{"formula": "NO on Ru(0001) precovered with 1.3 ethylbenzene molecules per nm²", "case": "1.59 nm² cell, PhEt: ethylbenzene", "xc": "rev-vdW-DF2", "q_Bader(ads) [e]": -0.91, "Δφ on adsorption [eV]": 0.12, "highest harmonic wavenumber of the adsorbate [cm-1]": 1113}